Relaxed structures from a DFT study of the reaction O-Sn(iPr)(NMe2)2* + NH3 → O-Sn(iPr)(NH2)(NMe2)* + HNMe2 (co-reactant's ligand exchange; following O-H* + Sn(iPr)(NMe2)3 → O-Sn(iPr)(NMe2)2* + HNMe2; the grafted Sn is bonded to one O of the surface) on α-cristobalite SiO2(101) with 4.9 single silanols per nm²

They can include metastable forms, forms that only their symmetry keeps from distorting, and reference structures, such as a clean host or a free molecule. Many lattices were held, and may come from another functional. Learned potentials proposed many of the starting structures, and made any amorphous part.

A slab (7 C, 37 H, 3 N, 64 O, 32 Si and 1 Sn atoms), relaxed in r2SCAN+rVV10 with the first 40 atoms held:
144
Lattice="12.8567 0 0 -2.0524 12.6918 0 0 0 27.5" pbc="T T F"
H 7.08 2.814 6
H 3.353 5.987 6
H -0.375 9.16 6
H 8.755 12.333 6
H 1.73 0.184 6.474
H 10.859 3.357 6.474
H 7.132 6.53 6.474
H 3.405 9.703 6.474
O 5.86 1.102 7.332
O 2.133 4.275 7.332
O 11.262 7.448 7.332
O 7.535 10.621 7.332
Si 6.589 2.542 7.355
Si 2.862 5.715 7.355
Si -0.866 8.888 7.355
Si 8.264 12.061 7.355
Si 2.254 0.295 7.843
O 9.267 0.518 7.773
Si 11.383 3.467 7.843
O 5.539 3.691 7.773
Si 7.656 6.64 7.843
O 1.812 6.864 7.773
Si 3.929 9.813 7.843
O 10.941 10.037 7.773
O 0 2.816 7.898
O 9.129 5.989 7.898
O 5.402 9.162 7.898
O 1.675 12.335 7.898
Si 5.232 0.017 8.345
O 2.383 1.84 8.29
Si 1.505 3.19 8.345
O 11.512 5.013 8.29
Si 10.634 6.363 8.345
O 7.785 8.186 8.29
Si 6.907 9.536 8.345
O 4.058 11.358 8.29
O 7.806 2.577 8.414
O 4.078 5.75 8.414
O 0.351 8.923 8.414
O 9.481 12.096 8.414
Si 9.099 1.721 8.843
Si 5.378 4.888 8.847
O 10.411 2.668 8.868
O 6.681 5.846 8.866
Si 1.654 8.066 8.852
O 2.955 9.021 8.866
Si 10.777 11.241 8.852
O -0.774 12.191 8.869
O 5.24 0.625 9.849
O 1.543 3.824 9.824
O 10.696 6.988 9.833
O 6.943 10.185 9.821
O 8.829 1.165 10.329
O 5.191 4.263 10.323
O 1.487 7.479 10.351
O 10.55 10.69 10.357
O 9.296 5.244 11.203
O 5.537 8.487 11.217
Si 4.655 0.37 11.34
O 0.198 2.09 11.268
Si 0.945 3.531 11.285
Si 10.048 6.676 11.271
Si 6.303 9.914 11.276
O 1.795 11.656 11.315
O -0.125 4.695 11.645
O 9.012 7.853 11.64
O 3.653 1.578 11.741
O 5.293 11.099 11.662
O 10.893 0.642 11.836
Si 9.413 1.292 11.826
Si 5.734 4.479 11.832
Si 2.004 7.677 11.874
Si 11.079 10.814 11.879
O 7.206 3.836 12.031
O -0.302 10.197 12.014
O 5.884 6.051 12.144
O 3.478 7.063 12.107
Si 12.375 1.053 12.312
O 9.605 2.845 12.283
Si 8.739 4.211 12.327
Si 5.04 7.416 12.329
O 2.065 9.226 12.3
O 5.835 0.36 12.446
O 2.12 3.606 12.38
O 11.198 6.663 12.417
O 7.497 9.887 12.37
Si 1.222 10.61 12.417
O -1.695 12.361 12.392
O 8.437 0.526 12.837
Si 3.433 2.758 12.836
O 4.718 3.75 12.846
Si -0.298 5.861 12.753
O 0.972 6.851 12.826
Si 8.788 9.006 12.756
O 10.077 9.984 12.849
Si 5.11 12.199 12.855
O 12.389 1.706 13.808
O 8.885 4.927 13.795
O 5.282 7.998 13.821
H 12.06 2.61 13.881
O 1.313 11.244 13.869
H 6.185 8.238 14.068
H 9.758 4.875 14.201
O -0.556 5.171 14.22
H 8.653 7.356 14.247
O 8.457 8.3 14.19
O 3.083 2.245 14.312
O 5.051 11.558 14.306
H -0.969 12.212 14.456
H 0.232 4.999 14.744
H 2.603 8.979 14.665
H 4.28 11.119 14.849
H 1.74 0.938 14.861
H 3.624 1.639 14.948
N 1.483 0.022 15.245
H 6.12 0.543 15.478
H -0.118 8.839 15.48
H 4.007 8.571 15.642
H -1.417 10.019 15.643
C 3.055 9.107 15.65
H 5.672 2.218 15.847
Sn 1.416 11.561 15.834
H 0.726 0.178 15.903
N 3.278 10.529 15.925
N 4.146 0.82 16.192
C 5.565 1.173 16.173
C -0.697 9.417 16.207
H 2.408 8.627 16.404
H -1.282 8.707 16.807
H 3.563 2.609 17.134
C 0.187 10.275 17.109
H 6.031 1.093 17.165
H 4.925 10.167 17.184
C 3.943 10.657 17.219
H 2.395 1.291 17.286
C 3.463 1.525 17.276
H 4.106 11.706 17.473
H 0.922 9.634 17.609
H -1.367 11.679 17.727
H 3.375 10.185 18.04
C -0.617 11.016 18.168
H 3.878 1.277 18.264
H -1.168 10.299 18.79
H 0.011 11.615 18.833

A slab (7 C, 37 H, 3 N, 64 O, 32 Si and 1 Sn atoms), relaxed in r2SCAN+rVV10 with the first 40 atoms held:
144
Lattice="12.8567 0 0 -2.0524 12.6918 0 0 0 27.5" pbc="T T F"
H 7.08 2.814 6
H 3.353 5.987 6
H -0.375 9.16 6
H 8.755 12.333 6
H 1.73 0.184 6.474
H 10.859 3.357 6.474
H 7.132 6.53 6.474
H 3.405 9.703 6.474
O 5.86 1.102 7.332
O 2.133 4.275 7.332
O 11.262 7.448 7.332
O 7.535 10.621 7.332
Si 6.589 2.542 7.355
Si 2.862 5.715 7.355
Si -0.866 8.888 7.355
Si 8.264 12.061 7.355
Si 2.254 0.295 7.843
O 9.267 0.518 7.773
Si 11.383 3.467 7.843
O 5.539 3.691 7.773
Si 7.656 6.64 7.843
O 1.812 6.864 7.773
Si 3.929 9.813 7.843
O 10.941 10.037 7.773
O 0 2.816 7.898
O 9.129 5.989 7.898
O 5.402 9.162 7.898
O 1.675 12.335 7.898
Si 5.232 0.017 8.345
O 2.383 1.84 8.29
Si 1.505 3.19 8.345
O 11.512 5.013 8.29
Si 10.634 6.363 8.345
O 7.785 8.186 8.29
Si 6.907 9.536 8.345
O 4.058 11.358 8.29
O 7.806 2.577 8.414
O 4.078 5.75 8.414
O 0.351 8.923 8.414
O 9.481 12.096 8.414
Si 9.11 1.722 8.849
Si 10.779 11.24 8.846
O 10.408 2.682 8.864
Si 5.376 4.886 8.854
O 6.678 5.846 8.866
Si 1.652 8.065 8.859
O 2.955 9.02 8.865
O -0.774 12.192 8.868
O 5.219 0.643 9.839
O 1.522 3.876 9.796
O 10.665 7.013 9.822
O 6.921 10.165 9.831
O 5.187 4.258 10.332
O 10.551 10.666 10.34
O 8.962 1.152 10.354
O 1.469 7.502 10.365
O 0.108 2.184 11.205
Si 0.863 3.621 11.235
O 9.162 5.379 11.219
Si 4.58 0.416 11.31
Si 9.979 6.775 11.254
O 5.438 8.565 11.295
Si 6.24 9.971 11.279
O 1.743 11.691 11.303
O -0.19 4.803 11.571
O 8.974 7.997 11.584
O 5.273 11.217 11.593
O 3.568 1.627 11.672
Si 9.432 1.402 11.883
Si 5.655 4.503 11.865
Si 1.926 7.711 11.91
Si 11.067 10.88 11.856
O 7.134 3.909 12.142
O 5.779 6.086 12.137
O -0.341 10.22 12.066
O 10.903 0.801 12.189
O 9.546 2.976 12.234
O 3.394 7.095 12.175
O -1.653 12.445 12.236
O 2.038 3.685 12.33
O 2.02 9.265 12.32
O 5.763 0.447 12.416
Si 12.466 1.159 12.364
Si 8.672 4.327 12.358
O 11.123 6.781 12.4
Si 4.953 7.451 12.377
O 7.421 9.977 12.398
Si 1.188 10.652 12.426
Si -0.405 5.912 12.733
Si 8.748 9.119 12.723
O 8.379 0.639 12.834
Si 3.311 2.784 12.787
O 0.862 6.909 12.841
O 10.005 10.131 12.837
Si 5.054 12.313 12.779
O 4.618 3.751 12.857
O -0.097 1.852 13.813
O 8.906 5.021 13.822
O 5.237 7.978 13.884
O 1.326 11.338 13.855
H 0.85 1.918 14.05
H 9.825 4.992 14.132
O -0.754 5.165 14.143
H 6.161 8.129 14.121
O 2.812 2.197 14.2
O 8.437 8.399 14.163
O 4.868 11.628 14.221
H -0.402 4.272 14.254
H 8.732 7.484 14.263
H 5.725 11.393 14.693
H 7.878 11.672 14.663
H -1.764 11.898 14.732
H -0.876 9.408 14.769
H 3.269 1.553 14.86
H 3.726 9.331 15.035
H 5.761 0.544 15.302
H 2.11 8.638 15.26
H 7.638 10.211 15.35
N 7.297 11.168 15.328
H 5.326 2.197 15.796
C 2.982 9.046 15.784
Sn 1.275 11.455 15.831
C -1.796 11.845 15.822
C -0.949 9.464 15.861
N 3.827 0.759 16.124
C 5.244 1.133 16.061
H 10.901 9.116 16.128
H 10.06 11.485 16.095
H 0.356 0.174 16.202
H 7.469 11.577 16.24
H -0.228 8.764 16.292
H 3.407 8.235 16.391
C -0.742 10.894 16.365
N 2.588 10.149 16.655
H 4.544 11.023 16.783
H 5.756 0.985 17.022
H 3.212 2.512 17.107
C 3.161 1.425 17.244
H 2.105 1.144 17.288
C 3.712 10.669 17.413
H -0.755 10.897 17.461
H 4.103 9.875 18.066
H 3.395 11.494 18.059
H 3.624 1.188 18.214

A slab (7 C, 37 H, 3 N, 64 O, 32 Si and 1 Sn atoms), relaxed in r2SCAN+rVV10 with the first 40 atoms held:
144
Lattice="12.8567 0 0 -2.0524 12.6918 0 0 0 27.5" pbc="T T F"
H 7.08 2.814 6
H 3.353 5.987 6
H -0.375 9.16 6
H 8.755 12.333 6
H 1.73 0.184 6.474
H 10.859 3.357 6.474
H 7.132 6.53 6.474
H 3.405 9.703 6.474
O 5.86 1.102 7.332
O 2.133 4.275 7.332
O 11.262 7.448 7.332
O 7.535 10.621 7.332
Si 6.589 2.542 7.355
Si 2.862 5.715 7.355
Si -0.866 8.888 7.355
Si 8.264 12.061 7.355
Si 2.254 0.294 7.843
O 9.266 0.518 7.774
Si 11.383 3.467 7.843
O 5.539 3.691 7.774
Si 7.656 6.64 7.843
O 1.812 6.864 7.774
Si 3.929 9.813 7.843
O 10.942 10.037 7.774
O 0 2.816 7.898
O 9.129 5.989 7.898
O 5.402 9.162 7.898
O 1.675 12.335 7.898
Si 5.232 0.017 8.345
O 2.383 1.84 8.29
Si 1.505 3.19 8.345
O 11.512 5.013 8.29
Si 10.634 6.363 8.345
O 7.785 8.186 8.29
Si 6.907 9.536 8.345
O 4.058 11.358 8.29
O 7.806 2.577 8.414
O 4.078 5.75 8.414
O 0.351 8.923 8.414
O 9.48 12.096 8.414
Si 10.776 11.237 8.844
Si 9.108 1.721 8.85
O 10.409 2.678 8.867
Si 5.373 4.888 8.854
O 6.68 5.842 8.868
Si 1.654 8.067 8.853
O 2.956 9.023 8.865
O -0.776 12.191 8.869
O 5.258 0.658 9.833
O 1.49 3.863 9.807
O 10.689 6.99 9.829
O 6.937 10.173 9.828
O 5.147 4.285 10.337
O 10.536 10.638 10.324
O 8.945 1.142 10.351
O 1.492 7.499 10.358
O 9.228 5.318 11.23
O 1.782 11.652 11.197
Si 4.626 0.372 11.295
O 0.154 2.156 11.273
Si 0.894 3.603 11.279
Si 10.034 6.723 11.273
O 5.559 8.465 11.254
Si 6.309 9.902 11.287
O 9.009 7.927 11.603
O 3.606 1.558 11.7
O -0.145 4.77 11.689
O 5.283 11.087 11.659
Si 11.09 10.817 11.83
Si 9.436 1.341 11.879
Si 5.682 4.457 11.856
Si 1.988 7.711 11.886
O 7.164 3.834 12.002
O -0.298 10.17 11.97
O 10.917 0.738 12.129
O 3.458 7.092 12.137
O 5.818 6.02 12.232
O -1.628 12.381 12.215
O 9.551 2.903 12.291
O 2.12 3.655 12.317
Si 8.681 4.268 12.34
O 2.089 9.27 12.299
Si 1.216 10.635 12.328
O 5.796 0.344 12.415
Si 12.474 1.08 12.361
O 11.181 6.743 12.412
Si 5.019 7.416 12.371
O 7.492 9.923 12.394
Si 8.802 9.05 12.748
O 8.396 0.562 12.833
Si 3.361 2.734 12.792
Si -0.326 5.933 12.811
O 0.938 6.939 12.843
O 10.079 10.043 12.837
Si 5.091 12.219 12.807
O 4.689 3.669 12.867
O 1.319 11.385 13.735
O 8.847 4.963 13.803
O -0.154 1.689 13.861
O 5.266 8.037 13.853
H 0.771 1.899 14.088
H 6.185 8.217 14.096
O 2.846 2.168 14.215
H 8.754 7.386 14.233
O 8.496 8.317 14.176
O -0.458 5.343 14.313
O 5.016 11.608 14.293
H 9.437 4.453 14.412
H 11.629 4.79 14.507
H -0.597 9.219 14.556
H 4.323 10.976 14.611
H -1.45 11.747 14.673
H 3.286 1.477 14.799
H 11.246 2.706 14.838
H 2.272 8.547 14.892
H 9.681 2.545 15.231
H 5.836 0.624 15.255
N 10.464 3.194 15.283
H 3.825 8.195 15.641
C -0.723 9.202 15.643
Sn 1.46 11.306 15.697
C -1.549 11.584 15.748
H 5.227 2.2 15.801
C 2.891 8.747 15.771
H 11.103 8.874 15.828
N 3.183 10.184 15.877
H 10.298 11.192 15.919
C 5.267 1.127 16.037
N 3.902 0.6 16.113
H -0.05 8.445 16.051
H -1.484 12.561 16.233
H 10.693 3.287 16.268
C -0.517 10.584 16.26
H 2.374 8.354 16.662
H 4.97 9.919 16.933
H 5.808 1.016 16.988
C 4.016 10.448 17.049
H 3.099 2.262 17.115
H 4.239 11.513 17.129
H 2.182 0.766 17.334
C 3.191 1.177 17.253
H -0.55 10.521 17.353
H 3.562 10.105 17.994
H 3.713 1.003 18.206

A slab (5 C, 30 H, 2 N, 64 O, 32 Si and 1 Sn atoms), relaxed in r2SCAN+rVV10 with the first 40 atoms held:
134
Lattice="12.8567 0 0 -2.0524 12.6918 0 0 0 27.5" pbc="T T F"
H 7.08 2.814 6
H 3.353 5.987 6
H -0.375 9.16 6
H 8.755 12.333 6
H 1.73 0.184 6.474
H 10.859 3.357 6.474
H 7.132 6.53 6.474
H 3.405 9.703 6.474
O 5.86 1.102 7.332
O 2.133 4.275 7.332
O 11.262 7.448 7.332
O 7.535 10.621 7.332
Si 6.589 2.542 7.355
Si 2.862 5.715 7.355
Si -0.866 8.888 7.355
Si 8.264 12.061 7.355
Si 2.254 0.295 7.843
O 9.267 0.518 7.773
Si 11.383 3.467 7.843
O 5.539 3.691 7.773
Si 7.656 6.64 7.843
O 1.812 6.864 7.773
Si 3.929 9.813 7.843
O 10.941 10.037 7.773
O 0 2.816 7.898
O 9.129 5.989 7.898
O 5.402 9.162 7.898
O 1.675 12.335 7.898
Si 5.232 0.017 8.345
O 2.383 1.84 8.29
Si 1.505 3.19 8.345
O 11.512 5.013 8.29
Si 10.634 6.363 8.345
O 7.785 8.186 8.29
Si 6.907 9.536 8.345
O 4.058 11.358 8.29
O 7.806 2.577 8.414
O 4.078 5.75 8.414
O 0.351 8.923 8.414
O 9.481 12.096 8.414
Si 10.773 11.238 8.842
Si 9.11 1.721 8.851
O 10.409 2.681 8.862
Si 5.377 4.89 8.857
O 6.68 5.846 8.866
Si 1.648 8.066 8.852
O 2.957 9.014 8.869
O -0.773 12.185 8.869
O 5.265 0.638 9.841
O 1.539 3.838 9.817
O 10.687 7.008 9.821
O 6.925 10.138 9.845
O 10.485 10.655 10.318
O 8.966 1.148 10.351
O 5.182 4.311 10.355
O 1.423 7.503 10.352
O 0.189 2.07 11.216
O 9.24 5.292 11.174
O 1.839 11.574 11.185
Si 4.644 0.319 11.302
Si 0.917 3.518 11.263
Si 10.02 6.708 11.25
O 5.528 8.466 11.321
Si 6.31 9.889 11.315
O -0.151 4.674 11.635
O 8.985 7.887 11.614
O 3.599 1.489 11.702
O 5.312 11.094 11.688
O -0.315 10.129 11.842
Si 11.073 10.793 11.812
Si 9.461 1.357 11.881
Si 5.676 4.475 11.891
Si 1.92 7.649 11.884
O 3.396 7.025 12.049
O 10.935 0.746 12.135
O 7.17 3.892 12.086
O 9.576 2.924 12.27
Si 8.71 4.281 12.332
O 5.763 6.032 12.317
Si 1.177 10.583 12.286
O -1.63 12.336 12.264
O 5.797 0.315 12.437
Si 12.498 1.057 12.366
O 2.097 3.56 12.36
O 11.176 6.697 12.385
Si 4.922 7.409 12.392
O 2.017 9.191 12.37
O 7.494 9.878 12.423
O 8.405 0.598 12.819
Si 3.378 2.663 12.801
O 4.677 3.634 12.847
Si -0.372 5.822 12.752
O 0.903 6.814 12.833
Si 8.809 9.008 12.77
O 10.092 9.996 12.825
Si 5.122 12.237 12.834
O 1.173 11.363 13.679
O -0.082 1.74 13.825
O 8.906 5.023 13.78
O 4.962 8.044 13.893
H 0.858 1.793 14.076
H 9.807 4.98 14.134
O 2.933 2.088 14.244
O -0.716 5.128 14.19
H 8.647 7.321 14.21
O 8.585 8.286 14.212
H 5.795 8.429 14.19
H -0.547 8.984 14.242
H -0.399 4.223 14.311
O 5.1 11.645 14.321
H 4.375 11.07 14.695
H 3.371 1.357 14.772
H -1.68 11.326 14.95
H 3.199 9.286 15.007
C -0.475 8.744 15.307
H 0.394 8.096 15.453
H 11.485 8.163 15.556
N 3.213 10.143 15.558
Sn 1.38 11.072 15.611
H 5.857 0.276 15.774
H 10.291 10.283 16.05
C -1.658 10.89 15.953
N 3.774 0.341 16.153
C -0.434 10.005 16.167
H 5.252 1.799 16.442
C 5.153 0.706 16.488
H 3.6 9.901 16.466
H -1.719 11.702 16.68
H 1.8 0.705 16.81
C 2.829 0.927 17.105
H 2.944 2.017 17.097
H -0.337 9.736 17.224
H 5.442 0.392 17.503
H 2.983 0.582 18.139

A slab (5 C, 30 H, 2 N, 64 O, 32 Si and 1 Sn atoms), relaxed in r2SCAN+rVV10 with the first 40 atoms held:
134
Lattice="12.8567 0 0 -2.0524 12.6918 0 0 0 27.5" pbc="T T F"
H 7.08 2.814 6
H 3.353 5.987 6
H -0.375 9.16 6
H 8.755 12.333 6
H 1.73 0.184 6.474
H 10.859 3.357 6.474
H 7.132 6.53 6.474
H 3.405 9.703 6.474
O 5.86 1.102 7.332
O 2.133 4.275 7.332
O 11.262 7.448 7.332
O 7.535 10.621 7.332
Si 6.589 2.542 7.355
Si 2.862 5.715 7.355
Si -0.866 8.888 7.355
Si 8.264 12.061 7.355
Si 2.254 0.295 7.843
O 9.267 0.518 7.773
Si 11.383 3.467 7.843
O 5.539 3.691 7.773
Si 7.656 6.64 7.843
O 1.812 6.864 7.773
Si 3.929 9.813 7.843
O 10.941 10.037 7.773
O 0 2.816 7.898
O 9.129 5.989 7.898
O 5.402 9.162 7.898
O 1.675 12.335 7.898
Si 5.232 0.017 8.345
O 2.383 1.84 8.29
Si 1.505 3.19 8.345
O 11.512 5.013 8.29
Si 10.634 6.363 8.345
O 7.785 8.186 8.29
Si 6.907 9.536 8.345
O 4.058 11.358 8.29
O 7.806 2.577 8.414
O 4.078 5.75 8.414
O 0.351 8.923 8.414
O 9.481 12.096 8.414
Si 10.774 11.238 8.848
Si 9.108 1.72 8.853
O 10.408 2.678 8.864
Si 5.377 4.89 8.851
O 6.68 5.847 8.866
Si 1.653 8.065 8.855
O 2.955 9.021 8.866
O -0.773 12.186 8.869
O 5.24 0.643 9.836
O 1.536 3.842 9.816
O 10.681 7.007 9.822
O 6.917 10.18 9.826
O 5.185 4.289 10.34
O 10.506 10.667 10.335
O 8.945 1.152 10.358
O 1.479 7.485 10.355
O 0.143 2.118 11.22
O 9.227 5.318 11.202
O 5.495 8.505 11.249
Si 4.601 0.388 11.3
Si 0.889 3.558 11.259
Si 10.011 6.735 11.256
Si 6.275 9.926 11.283
O 1.763 11.663 11.26
O -0.161 4.74 11.604
O 8.983 7.93 11.599
O 3.591 1.596 11.669
O 5.261 11.119 11.664
Si 11.057 10.825 11.846
Si 9.431 1.362 11.891
Si 5.679 4.501 11.867
Si 1.948 7.689 11.893
O -0.336 10.164 11.94
O 10.907 0.757 12.146
O 7.159 3.896 12.099
O 5.804 6.07 12.216
O 3.424 7.09 12.158
O 9.55 2.928 12.278
Si 8.697 4.294 12.348
O 2.032 9.246 12.303
O -1.654 12.379 12.275
O 5.777 0.396 12.411
Si 12.466 1.095 12.368
O 2.051 3.609 12.376
O 11.163 6.741 12.394
Si 4.982 7.449 12.372
O 7.459 9.929 12.386
Si 1.165 10.617 12.353
Si -0.371 5.874 12.742
Si 8.765 9.052 12.746
O 8.377 0.59 12.836
Si 3.359 2.745 12.796
O 4.65 3.729 12.846
O 0.899 6.874 12.83
O 10.047 10.037 12.844
Si 5.067 12.263 12.801
O -0.126 1.796 13.821
O 8.898 5.021 13.803
O 1.196 11.3 13.79
O 5.234 8.076 13.851
H 0.806 1.818 14.1
H 9.802 4.978 14.149
H 6.158 8.226 14.101
O 2.966 2.135 14.237
O -0.702 5.159 14.172
H 8.667 7.376 14.218
O 8.436 8.314 14.165
H -0.372 4.259 14.286
O 4.926 11.659 14.292
H 4.347 10.887 14.497
H 3.607 1.558 14.754
H 1.897 8.523 14.848
H -0.93 9.697 15.113
H -1.259 12.276 15.087
H 3.476 7.91 15.346
H 5.518 0.465 15.385
C 2.661 8.583 15.627
N 4.567 0.534 15.749
N 3.178 9.952 15.74
Sn 1.671 11.352 15.697
C -0.862 9.774 16.203
C -1.141 12.283 16.174
H 1.316 0.566 16.462
H 2.223 8.22 16.571
H -0.285 8.92 16.569
H 5.016 9.415 16.583
H 10.972 9.68 16.589
C -0.273 11.116 16.631
H 10.712 12.197 16.606
H 4.627 0.947 16.674
C 4.152 10.047 16.825
H 4.514 11.073 16.926
H -0.128 11.142 17.717
H 3.755 9.708 17.796

A slab (5 C, 30 H, 2 N, 64 O, 32 Si and 1 Sn atoms), relaxed in r2SCAN+rVV10 with the first 40 atoms held:
134
Lattice="12.8567 0 0 -2.0524 12.6918 0 0 0 27.5" pbc="T T F"
H 7.08 2.814 6
H 3.353 5.987 6
H -0.375 9.16 6
H 8.755 12.333 6
H 1.73 0.184 6.474
H 10.859 3.357 6.474
H 7.132 6.53 6.474
H 3.405 9.703 6.474
O 5.86 1.102 7.332
O 2.133 4.275 7.332
O 11.262 7.448 7.332
O 7.535 10.621 7.332
Si 6.589 2.542 7.355
Si 2.862 5.715 7.355
Si -0.866 8.888 7.355
Si 8.264 12.061 7.355
Si 2.254 0.295 7.843
O 9.267 0.518 7.773
Si 11.383 3.467 7.843
O 5.539 3.691 7.773
Si 7.656 6.64 7.843
O 1.812 6.864 7.773
Si 3.929 9.813 7.843
O 10.941 10.037 7.773
O 0 2.816 7.898
O 9.129 5.989 7.898
O 5.402 9.162 7.898
O 1.675 12.335 7.898
Si 5.232 0.017 8.345
O 2.383 1.84 8.29
Si 1.505 3.19 8.345
O 11.512 5.013 8.29
Si 10.634 6.363 8.345
O 7.785 8.186 8.29
Si 6.907 9.536 8.345
O 4.058 11.358 8.29
O 7.806 2.577 8.414
O 4.078 5.75 8.414
O 0.351 8.923 8.414
O 9.481 12.096 8.414
Si 10.774 11.237 8.847
Si 9.109 1.72 8.854
O 10.408 2.679 8.864
Si 5.378 4.89 8.851
O 6.68 5.847 8.866
Si 1.652 8.066 8.854
O 2.955 9.021 8.866
O -0.775 12.187 8.868
O 5.243 0.649 9.834
O 1.527 3.836 9.82
O 10.679 7.009 9.821
O 6.914 10.177 9.827
O 5.186 4.294 10.341
O 10.509 10.652 10.327
O 8.955 1.15 10.36
O 1.474 7.49 10.356
O 0.126 2.13 11.244
O 9.223 5.32 11.2
O 1.751 11.672 11.24
Si 4.594 0.394 11.293
Si 0.88 3.566 11.265
Si 10.002 6.739 11.252
O 5.482 8.512 11.257
Si 6.268 9.93 11.282
O -0.161 4.756 11.609
O 8.968 7.93 11.591
O 3.588 1.607 11.662
O 5.257 11.129 11.655
Si 11.055 10.816 11.839
Si 9.431 1.364 11.896
Si 5.677 4.51 11.869
Si 1.942 7.701 11.893
O -0.336 10.161 11.945
O 7.156 3.905 12.106
O 10.902 0.758 12.173
O 5.798 6.08 12.219
O 3.413 7.092 12.159
O -1.657 12.373 12.248
O 9.547 2.932 12.277
Si 8.695 4.299 12.349
O 2.037 9.261 12.297
Si 1.165 10.629 12.342
O 5.765 0.393 12.411
Si 12.466 1.086 12.382
O 2.044 3.615 12.38
O 11.151 6.75 12.394
Si 4.969 7.455 12.378
O 7.45 9.932 12.388
Si -0.378 5.892 12.743
Si 8.755 9.051 12.742
O 8.366 0.599 12.835
Si 3.357 2.753 12.792
O 4.645 3.739 12.844
O 0.888 6.897 12.832
O 10.039 10.033 12.834
Si 5.06 12.267 12.795
O -0.099 1.744 13.849
O 8.901 5.025 13.803
O 1.209 11.335 13.769
O 5.206 8.078 13.862
H 0.842 1.793 14.092
H 9.806 4.985 14.147
H 6.127 8.234 14.118
O 2.974 2.137 14.233
O -0.712 5.186 14.177
H 8.663 7.376 14.216
O 8.428 8.312 14.16
H -0.338 4.309 14.325
O 4.928 11.658 14.287
H 4.337 10.899 14.497
H 3.651 1.595 14.748
H 1.817 8.617 14.842
H -1.416 11.595 14.888
H 5.589 0.508 15.326
H 3.365 7.949 15.362
H -1.08 9.929 15.358
C 2.571 8.651 15.633
N 4.645 0.602 15.7
N 3.133 10.001 15.749
C -1.299 10.928 15.746
Sn 1.68 11.453 15.672
H 10.59 10.88 16.259
H 1.478 0.88 16.382
H 4.721 1.017 16.623
H 2.107 8.304 16.57
H 4.937 9.405 16.627
C -0.231 11.444 16.704
C 4.093 10.069 16.849
H 4.489 11.083 16.948
C 1.516 0.16 17.205
H -0.12 10.759 17.552
H 0.534 0.176 17.693
H 3.669 9.754 17.817
H 2.25 0.519 17.932

A slab (5 C, 30 H, 2 N, 64 O, 32 Si and 1 Sn atoms), relaxed in r2SCAN+rVV10 with the first 40 atoms held:
134
Lattice="12.8567 0 0 -2.0524 12.6918 0 0 0 27.5" pbc="T T F"
H 7.08 2.814 6
H 3.353 5.987 6
H -0.375 9.16 6
H 8.755 12.333 6
H 1.73 0.184 6.474
H 10.859 3.357 6.474
H 7.132 6.53 6.474
H 3.405 9.703 6.474
O 5.86 1.102 7.332
O 2.133 4.275 7.332
O 11.262 7.448 7.332
O 7.535 10.621 7.332
Si 6.589 2.542 7.355
Si 2.862 5.715 7.355
Si -0.866 8.888 7.355
Si 8.264 12.061 7.355
Si 2.254 0.294 7.843
O 9.266 0.518 7.774
Si 11.383 3.467 7.843
O 5.539 3.691 7.774
Si 7.656 6.64 7.843
O 1.812 6.864 7.774
Si 3.929 9.813 7.843
O 10.942 10.037 7.774
O 0 2.816 7.898
O 9.129 5.989 7.898
O 5.402 9.162 7.898
O 1.675 12.335 7.898
Si 5.232 0.017 8.345
O 2.383 1.84 8.29
Si 1.505 3.19 8.345
O 11.512 5.013 8.29
Si 10.634 6.363 8.345
O 7.785 8.186 8.29
Si 6.907 9.536 8.345
O 4.058 11.358 8.29
O 7.806 2.577 8.414
O 4.078 5.75 8.414
O 0.351 8.923 8.414
O 9.48 12.096 8.414
Si 10.773 11.239 8.843
Si 9.111 1.721 8.851
O 10.409 2.681 8.864
Si 5.377 4.89 8.857
O 6.68 5.846 8.867
Si 1.648 8.066 8.853
O 2.957 9.014 8.869
O -0.773 12.185 8.871
O 5.264 0.637 9.842
O 1.539 3.839 9.817
O 10.688 7.009 9.821
O 6.924 10.14 9.845
O 10.485 10.655 10.319
O 8.967 1.148 10.352
O 5.182 4.31 10.355
O 1.425 7.506 10.354
O 0.191 2.072 11.218
O 9.239 5.295 11.174
Si 10.02 6.711 11.25
O 1.838 11.577 11.194
Si 4.643 0.322 11.303
Si 0.917 3.521 11.263
O 5.528 8.47 11.324
Si 6.309 9.894 11.316
O -0.153 4.676 11.634
O 8.985 7.891 11.612
O 3.598 1.494 11.702
O 5.311 11.098 11.692
O -0.316 10.128 11.847
Si 11.073 10.793 11.813
Si 9.462 1.359 11.88
Si 5.678 4.476 11.891
Si 1.921 7.652 11.887
O 10.936 0.749 12.138
O 7.171 3.892 12.088
O 3.397 7.028 12.054
O 9.578 2.927 12.268
Si 8.711 4.283 12.332
O 5.765 6.034 12.314
Si 1.175 10.584 12.294
O -1.631 12.336 12.265
O 5.797 0.322 12.437
Si 12.5 1.058 12.368
O 2.098 3.567 12.358
O 11.175 6.701 12.386
Si 4.924 7.411 12.394
O 2.016 9.192 12.377
O 7.495 9.886 12.422
O 8.405 0.603 12.819
Si 3.377 2.668 12.8
O 4.679 3.637 12.849
Si -0.373 5.824 12.752
O 0.903 6.814 12.834
Si 8.807 9.01 12.769
O 10.092 9.995 12.827
Si 5.121 12.244 12.836
O 1.165 11.361 13.688
O -0.08 1.739 13.828
O 8.909 5.023 13.781
O 4.969 8.041 13.897
H 0.861 1.796 14.076
H 9.81 4.976 14.133
O 2.93 2.094 14.242
O -0.719 5.129 14.189
H 8.655 7.321 14.208
O 8.572 8.285 14.207
H 5.81 8.403 14.198
H -0.394 4.229 14.314
H -0.546 8.949 14.292
O 5.095 11.66 14.326
H 4.37 11.085 14.701
H 3.365 1.362 14.768
H 3.203 9.299 15.029
H -1.715 11.256 14.971
C -0.442 8.723 15.357
H 0.451 8.104 15.488
H -1.312 8.115 15.635
N 3.213 10.162 15.572
Sn 1.376 11.081 15.62
H 5.845 0.301 15.809
C -1.668 10.848 15.984
H 10.296 10.223 16.111
N 3.757 0.351 16.16
C -0.421 9.996 16.2
C 5.128 0.732 16.511
H 5.217 1.825 16.455
H 3.606 9.932 16.48
H -1.736 11.678 16.692
H 1.772 0.695 16.789
C 2.794 0.934 17.094
H 2.893 2.027 17.077
H -0.308 9.743 17.259
H 5.406 0.43 17.532
H 2.938 0.601 18.133
